Computed values

* Fe2Rh5Ge in Pbam: r²SCAN formation energy -0.3 eV per atom
* rubidium cadmium phosphide RbCd$_4$P$_3$ in R$\bar{3}$m, #166: r²SCAN+rVV10 formation energy -0.3 eV per atom
* Mn$_4$BiHoCa$_2$O$_{12}$ in Pm, #6: r²SCAN formation energy -2.5 eV per atom
* yttrium bismuth selenide YBiSe$_2$ in R$\bar{3}$m, #166: r²SCAN+rVV10 formation energy -1.3 eV per atom
* lanthanum cobalt nitride LaCoN$_3$ in P4bm, #100: r²SCAN formation energy -0.1 eV per atom
* gallium tin oxide Ga$_4$SnO$_8$ in C2/m, #12: r²SCAN+rVV10 formation energy -2.1 eV per atom
* silver zinc gallium selenide AgZnGaSe$_3$ in Cm, #8: r²SCAN+rVV10 formation energy -0.6 eV per atom
* nitratine (NaNO3) in R-3c: r²SCAN+rVV10 formation energy -1.1 eV per atom [experimental value: formation enthalpy = -467.9 kJ/mol (298 K)]
* ilmenite-type ZnTiO3 in R-3: PBE0 formation energy -2.5 eV per atom [experimental value: formation enthalpy = -309.1 kcal/mol, or -2.681 eV/atom (298 K)]
* Nb-W compound Nb$_4$W$_5$ in I4/mmm, #139: r²SCAN formation energy 0.0 eV per atom
* calcium vanadium oxide Ca$_3$VO$_6$ in Cmc2$_1$, #36: r²SCAN formation energy -2.9 eV per atom
* TbNi3CuB in P6/mmm: r²SCAN formation energy -0.5 eV per atom
* scandium nickel silicide ScNi$_3$Si$_2$ in Pmmn, #59: r²SCAN formation energy -0.7 eV per atom
* ReTe2 in P-1: r²SCAN+rVV10 formation energy -0.1 eV per atom
* InSb$_3$S$_6$ in R3m, #160: HSE06+D3 formation energy -0.3 eV per atom
* potassium platinum oxide KPt$_4$O$_8$ in C2/m, #12: HSE formation energy -0.6 eV per atom